Calculated properties

- wurtzite zinc oxide, aluminum-vacancy pair (Al_Zn–v_Zn), charge +1, spin 1, about Cs symmetry, nucleus: Zn with 4 O at 1.93 to 2.01 Å, 2.01 Å from the atom with the most spin, mean of 2 alike: HSE eQV_zz/h (⁶⁷Zn) 17.4 MHz, η_EFG 0.08, net unpaired spin inside the atomic Voronoi polyhedron 0.008 electrons, s-projected spin magnetization within the atom's PAW sphere -0.005 electrons, l = 1 component of the spin population in the atom's PAW sphere -0.006 electrons, d-orbital spin population in the atom's PAW sphere 0.018 electrons